Calculated properties

LAK on r2SCAN geometries predicts that an O atom (bonded to 2 In and 1 Ga; 3.86 Å from the defect) at interstitial H (charge +1; as a hydroxyl; nearest metals In at 2.6 Å, In at 2.7 Å, Ga at 3.0 Å, Ga at 3.0 Å and Zn at 3.4 Å) in InGaZnO4 in the amorphous phase (remark: such values missed their lab check; a learned potential made the glass) has a ¹⁷O quadrupole coupling C_Q (eQV_zz/h) of 4.97 MHz.